Computed values

Calculations on Hf3N4 in C2/m with SevenNet-l3i5 (machine-learned potential) yield an E_form of -1.73 eV/atom.

With DFT (PBEsol), we obtain for K2ScInI4Br2 in P-1 a B0 of 15 GPa.

Calculations on HfMoC2 in R3m with HSE12s yield an atomic volume of 11.2 Å³/atom.

Calculations on Mg2ZnHg3Se3Te3 in Cm with r2SCAN meta-GGA (remark: without LO-TO splitting) yield a highest phonon wavenumber at q = 0 (without LO–TO splitting) of 237 cm⁻¹.

Calculations on Rb2AuCl in Cmcm (-1.2% [010] uniaxial strain) with HSE06 hybrid DFT yield an atomic volume of 37.8 Å³/atom.

Calculations on SrIn2SnO6 in R3 with HSE06+BSE yield a RI at 589 nm (incl. excitons) of 2.127.

Calculations on CsLi2P in R-3m with r2SCANh yield a computed band gap of 1.51 eV.

With PET-OMat-S (machine-learned potential), we obtain for AuCu2Zn in P4/mmm a C44 of 56.35 GPa, a Poisson's ratio νH in the Hill approximation of 0.368, a vL (polycrystal) of 3.901 km s⁻¹, an aggregate shear-wave velocity VS of 1.782 km s⁻¹ and a Debye temperature from elastic wave velocities of 248.3 K.

Calculations on Cs3SeO4H in P-43m with PBEsol+D3 yield a B0 of 26 GPa.

Calculations on LaRuCoB2 in I-4m2 with DFT (PBEsol) yield an atomic volume of 14.2 Å³/atom.

Calculations on MoFeIr2 in I-4m2 with WC yield a N(E) within ~0.2 eV of EF of 0.944 states/eV per atom and a ⟨vF⟩ of 3.822 10⁵ m/s.

Calculations on In2SnPb in I-4m2 (+2% [010] uniaxial strain) with DFT-LDA yield a lowest zone-centre optic mode frequency (negative when imaginary) of 56.44 cm⁻¹.

With DFT (PBEsol), we obtain for Ba2HfO4 in I4/mmm an ω_max(Γ) of the simulation cell of 797.8 cm⁻¹.

With evGW0@PBEsol, we obtain for cubic KZnF3 a computed band gap of 8.43 eV.

Calculations on InAl3P2As2 in R3m (+1% equibiaxial strain in (0001)) with r2SCAN meta-GGA yield a lowest zone-centre optic mode frequency (negative when imaginary) of 55.13 cm⁻¹, a mean high-frequency relative permittivity of 8.362, a direction-averaged n(0) of 2.892 and an optical birefringence (extraordinary minus ordinary) of 0.001.

With PET-MAD-S 1.6+D3(BJ) (machine-learned potential), we obtain for In7AlP8 in R3m (remark: without LO-TO splitting) a highest phonon wavenumber at q = 0 (without LO–TO splitting) of 442 cm⁻¹.